{"formula": "KNa2CuF6", "sg": "P21/c", "xc": "DFT-r2SCAN", "calculated lowest direct bandgap [eV]": 2.78}
{"formula": "TlMnPuCl6", "sg": "P-31c", "xc": "r2SCAN+U", "enthalpy of formation [eV atom⁻¹]": -1.9}
{"formula": "NdNiGe2", "sg": "Cmcm, orthorhombic", "xc": "DFT-r2SCAN", "closest Ni–Ge contact distance [angstrom]": 2.32, "closest Nd–Ge contact distance [angstrom]": 3.16}
{"formula": "SrCoPuO6", "sg": "P-31c", "xc": "r2SCAN+U shifted to the HSE06 gap", "refractive index in the long-wavelength limit": 2.27, "clamped-ion dielectric permittivity ε(∞)": 5.13, "index of refraction at 589 nm": 2.42, "Δn (long-wavelength limit)": 0.246, "birefringence value (Δn) at λ = 589 nm": 0.303, "direct absorption onset at α = 1 μm⁻¹ [eV]": 2.70}